compound & case & functional & remark & E$_{ad}$ (negative values indicate attraction to the surface) [eV] \\
\hline
CF$_{2}$ adsorption complex on OH-covered amorphous SiO$_{2}$, with 4.1 OH groups/nm² & molecular adsorption, coverage 0.69 nm⁻² & r²SCAN+rVV10 & this method missed its lab check; one small patch, and a learned potential made the glass; the surface is metastable, as it has a lower form; at best metastable, as a reacted form is lower in r2SCAN+rVV10 & -0.56 \\